Computed values

* low-density amorphous InGaZnO4 (4.75 g/cm³), O atom (bonded to 2 In and 1 Zn; to 2 In, 1 Ga and 1 Zn without the defect; 2.49 Å from the defect) at an O vacancy (charge +2; the missing O was bonded to 1 In and 3 Zn; nearest metals Zn at 2.0 Å, Zn at 2.5 Å, In at 2.5 Å, Zn at 2.9 Å and Zn at 3.2 Å): LAK on r²SCAN geometries (remark: such values missed their lab check; a learned potential made the glass) ¹⁷O quadrupolar coupling constant C_Q 4.99 MHz
* amorphous In-Ga-O with In:Ga = 2:1, O atom (bonded to 2 In and 1 Ga; to 3 In and 1 Ga without the defect; 3.81 Å from the defect) at interstitial H (charge +1; as a hydroxyl; nearest metals Ga at 2.3 Å, In at 2.4 Å, Ga at 2.6 Å, In at 3.0 Å and In at 3.4 Å): HSE06 on r²SCAN geometries (remark: such values missed their lab check; a learned potential made the glass) ¹⁷O quadrupolar coupling constant C_Q 3.83 MHz
* amorphous Ga-Zn-O with Ga:Zn = 2:1, O atom (bonded to 2 Ga and 1 Zn; 3.47 Å from the defect) at interstitial H (charge -1; as a hydroxyl; nearest metals Ga at 2.4 Å, Ga at 2.4 Å, Ga at 2.6 Å, Ga at 2.9 Å and Ga at 3.0 Å): HSE06 on r²SCAN geometries (remark: such values missed their lab check; a learned potential made the glass; metals trap two of the electrons; includes a lasting rearrangement of the glass) ¹⁷O quadrupolar coupling constant C_Q 5.43 MHz
* amorphous InGaZnO_x (In/Ga/Zn molar ratio 2/3/1), O atom (bonded to 1 Ga and 2 Zn; 2.73 Å from the defect) at an O vacancy holding two H (charge +2; as one H on metal and a hydroxyl; the missing O was bonded to 2 In and 1 Ga; nearest metals Ga at 1.8 Å, In at 2.1 Å, In at 2.5 Å, Ga at 2.9 Å and Zn at 3.1 Å): DFT-r2SCAN (remark: such values missed their lab check; a learned potential made the glass) ¹⁷O quadrupolar coupling constant C_Q 5.67 MHz, EFG asymmetry parameter η 0.61
* amorphous In-Ga-O with In:Ga = 1:2, O atom (bonded to 2 In and 1 Ga at 1.85 to 2.16 Å), melt-quench model no. 5, without defects: DFT-r2SCAN (remark: such values missed their lab check; a learned potential made the glass) ¹⁷O quadrupolar coupling constant C_Q 6.05 MHz, EFG asymmetry parameter η 0.09
* amorphous In-Ga-O with In:Ga = 1:5, O atom (bonded to 3 Ga; 3.30 Å from the defect) at an O vacancy (charge +2; the missing O was bonded to 3 Ga; nearest metals Ga at 1.8 Å, Ga at 2.0 Å, Ga at 2.3 Å, Ga at 2.5 Å and Ga at 3.2 Å): HSE06 on r²SCAN geometries (remark: such values missed their lab check; a learned potential made the glass; includes a lasting rearrangement of the glass) ¹⁷O quadrupolar coupling constant C_Q 6.88 MHz
* amorphous In-Zn-O with In:Zn = 5:1, O atom (bonded to 4 In; 3.91 Å from the defect) at interstitial H (charge -1; as a hydroxyl; nearest metals In at 2.5 Å, In at 2.5 Å, In at 2.6 Å, In at 2.9 Å and In at 2.9 Å): DFT-r2SCAN (remark: such values missed their lab check; a learned potential made the glass; the structure isn't a minimum in HSE06; it may ionize in a larger cell; metals trap two of the electrons, and in HSE06 such forms are almost never as stable as charge +1; includes a lasting rearrangement of the glass) ¹⁷O quadrupolar coupling constant C_Q 2.42 MHz, EFG asymmetry parameter η 0.84
* amorphous Ga-Zn-O with Ga:Zn = 5:1, O atom (bonded to 2 Ga and 1 Zn; 3.22 Å from the defect) at interstitial H (charge -1; as a hydroxyl; nearest metals Ga at 2.5 Å, Ga at 2.8 Å, Ga at 2.8 Å, Ga at 2.8 Å and Zn at 3.2 Å): DFT-r2SCAN (remark: such values missed their lab check; a learned potential made the glass; metals trap two of the electrons) ¹⁷O quadrupolar coupling constant C_Q 4.35 MHz, EFG asymmetry parameter η 0.62
* amorphous In-Zn-O with In:Zn = 2:1, O atom (bonded to 1 In and 2 Zn; 3.79 Å from the defect) at interstitial H (charge -1; as a hydroxyl; nearest metals Zn at 2.5 Å, Zn at 2.6 Å, In at 2.7 Å, In at 2.8 Å and In at 2.9 Å): HSE06 on r²SCAN geometries (remark: such values missed their lab check; a learned potential made the glass; metals trap two of the electrons, and in HSE06 such forms are almost never as stable as charge +1; includes a lasting rearrangement of the glass) ¹⁷O quadrupolar coupling constant C_Q -2.61 MHz
* amorphous In-Ga-O with In:Ga = 3:1, O atom (bonded to 3 Ga; 3.08 Å from the defect) at an O vacancy holding one H (charge +1; as H on metal; the missing O was bonded to 3 In and 1 Ga; nearest metals In at 2.1 Å, In at 2.1 Å, Ga at 2.4 Å, In at 2.6 Å and In at 3.6 Å): LAK on r²SCAN geometries (remark: such values missed their lab check; a learned potential made the glass) ¹⁷O quadrupolar coupling constant C_Q 4.88 MHz